Simulation summary

crystal, method, remark, energy barrier measured from the isolated adsorbed reactants [eV]
CHCHCHCCCHO* + O* → CHCHCHCCCO* + OH* on Ru(10-11), RPBE//rev-vdW-DF2, -, 2.07
H2O* + I* → HI* + OH* on CoSi(100) (Co/Si termination), RPBE//rev-vdW-DF2, -, 0.77
the reaction CH3N(CH3)CH2C(CH3)O* + O* → CH3N(CH3)CH2C(CH2)O* + OH* on Cu(111), RPBE//rev-vdW-DF2, a lower minimum lies just before the saddle, 0.36
reaction H2* + F* → HF* + H* on Ru/Si-terminated CsCl-type RuSi(110), optB88-vdW//rev-vdW-DF2, the same calculation in rev-vdW-DF2 missed its lab check, 1.06
HF* + O* → OH* + F* on Mo(111), rev-vdW-DF2, this method missed its lab check, 0.22
reaction WH2Cp2* + H* → WHCp2* + H2* on W(110), r2SCAN+rVV10//rev-vdW-DF2, "the same calculation in rev-vdW-DF2 missed its lab check; the barrier may be far too high, as the path may not begin at the reactant's lowest pose", 5.89
CH3N(C)CH2CCH2* + O* → CH3N(C)CH2CCH* + OH* on Ni(111), RPBE//rev-vdW-DF2, -, 0.93
surface step MoI4* + SiCl3* → MoI3* + SiCl3I* on the silicon-terminated (112) face of tetragonal MoSi2, rev-vdW-DF2, "this method missed its lab check; the surface itself rearranges; only an estimate, as no saddle converged", 1.15